La6As3PS2 [C2/m], (001) surface, ending in As over La and S by r²SCAN+rVV10 -> work function 4.19 eV
Ba<sub>3</sub>Se<sub>4</sub>I<sub>2</sub>(110) surface [C2/c, #15], I-terminated, with Se beneath by r²SCAN+rVV10 -> surface energy 0.61 J/m²
Ca<sub>2</sub>MnIr<sub>3</sub>(10-11) surface [R-3m, #166], terminated by half a layer of Ir, with Ca beneath by DFT (r2SCAN) -> outer atoms move out from slab middle (Ir) -0.22 Å
argyrodite Ag<sub>8</sub>GeS<sub>6</sub>, Sb substitutional on Ge, under the most favorable growth conditions for the defect by r²SCAN with HSE06 band edges -> formation energy with Fermi level at valence band top (charge +1) -0.47 eV